Calculations on Zr6MnInBi (space group P-6) with LDA (remark: doubtful: it includes the strain energy of another functional's geometry) yield a ΔH_mix relative to Zr6MnIn2 (P-62m) and Zr6MnBi2 (P-62m) of 2.464 meV atom⁻¹.